Task: estimate the r²SCAN+D4 result for Bi2ZnTiO6 (space group Cm).
Answer: bulk modulus K 33 GPa

Task: estimate the r2SCAN result for α-B2O3 (space group No. 152).
Answer: bulk modulus K 51 GPa
As measured, B2O3 (amorphous) has a bulk modulus of 12.83 GPa (adiabatic, from measured elastic constants, Brillouin scattering).

Q: What does r2SCAN give for Zn4O2NF (space group Pc)?
A: The bulk modulus K is 121 GPa.

Task: estimate the r2SCAN result for HN3Sr2 (space group No. 109).
Answer: bulk modulus K 65 GPa

Task: estimate the r²SCAN+rVV10 result for Li8AgBi3 (space group P63/mcm).
Answer: bulk modulus K 29 GPa

Task: estimate the r²SCAN+rVV10 result for B6F6N6NiTi (space group No. 149).
Answer: bulk modulus K 94 GPa

Q: What does r2SCAN give for CuV8O20 (space group Amm2)?
A: The bulk modulus K is 52 GPa.

Q: What does r2SCAN give for Cu2Ga3 (space group No. 123)?
A: The bulk modulus K is 102 GPa.

Task: estimate the r2SCAN result for Al6CoFe3 (space group No. 123).
Answer: bulk modulus K 129 GPa

Task: estimate the r²SCAN+U result for Be2O4V (space group No. 64).
Answer: bulk modulus K 236 GPa

Q: What does r2SCAN give for In4C4PH12ClF12 (space group No. 8)?
A: The bulk modulus K is 61 GPa.

Q: What does r2SCAN give for Ti3FeC4 (space group Cmmm)?
A: The bulk modulus K is 262 GPa.